Calculated properties

- AlN (#216), (110) APB with an in-plane rigid-body translation, rigidly shifted along the boundary plane from the ideal structure, periodicity 30 Å: DFT-r2SCAN (remark: not checked against measurements; a shift away from the gap comes only from the repetition) calculated band-gap shrinkage 0.127 eV, ΔE<sub>VBM</sub> (E<sub>VBM</sub> minus that of the perfect crystal) 0.199 eV, CBM shift relative to the perfect crystal 0.072 eV
- bare monoclinic ZrO2(-111), surface Zr atom (bonded to 6 O, and to Cl of the adsorbate; 1.4 Å below the adsorbate-free surface's top heavy atom) beside intact adsorbed SiMe3Cl, coverage 0.75 per nm²: HSE06 ΔSCF on r2SCAN+rVV10 geometries (remark: its lab check passed, but had no case like this; its calibration, in a metal, may not carry over; at best metastable, as a reacted form is lower; less sure for a transition metal in a compound) Zr 3d5/2 BE (vs. E<sub>vac</sub> of the adsorbate-free surface, one-point calibration to experiment) 186.89 eV
- pseudomorphic Pb on Mg(0001), 2 monolayers: r2SCAN+rVV10 work function 3.99 eV, shortest adlayer–Mg(substrate) interatomic distance, first adlayer 3.22 Å, magnitude of the Hirshfeld spin population N↑ − N↓ per atom in the top layer 0.00 Bohr magnetons
- gas-phase reaction C6H5NH2 + cyclo[CH2SiH2CH2SiH2] → C6H5NHSiH2CH2SiH2CH3, second reactant: a molecular model of a carbosilane ring of two Si; surface modeled: a low-k organosilicate: transition-state theory with Eckart tunneling on ωB97M-V//ωB97X-D3(BJ) (remark: not checked against measurements) log10 of the high-pressure-limit rate constant (cm³ molecule⁻¹ s⁻¹) at 100 °C -34.5, log10 of the high-pressure-limit rate constant (cm³ molecule⁻¹ s⁻¹) at 200 °C -30.5, log10 of the high-pressure-limit rate constant (cm³ molecule⁻¹ s⁻¹) at 300 °C -27.8, log10 of the high-pressure-limit rate constant (cm³ molecule⁻¹ s⁻¹) at 400 °C -25.9